{"formula": "clean (0001) surface of ruthenium in comparison with amorphous SiO2 bearing 4.1 OH per square nanometer", "case": "initial uptake of tricarbonyl(trimethylenemethane)ruthenium after the inhibitor acetylacetone (enol) (100 Pa; a full layer wherever it stays), 10 Pa precursor partial pressure", "xc": "transition-state theory on rev-vdW-DF2//r2SCAN+rVV10 (no better than guessing on published processes)", "remark": "this method missed its lab check on sticking probabilities; first steps on ideal surfaces, not a film's selectivity; one patch of a glass that a learned potential made; the limits are for a further step that takes 1 s or no time; the reference surface relaxed to a lower form; the slab has a lower form; this approach missed its lab check on selectivity; uptake on Ru(0001) is rough", "lower bound on the uptake rate on Ru(0001) relative to that on SiO2 at 250 °C, as log10": -2.3, "lower bound on the uptake rate on Ru(0001) relative to that on SiO2 at 350 °C, as log10": -1.8, "log10(uptake rate on Ru(0001) / uptake rate on SiO2) at 250 °C, upper limit": 0.1, "log10(uptake rate on Ru(0001) / uptake rate on SiO2) at 350 °C, upper limit": 2.3}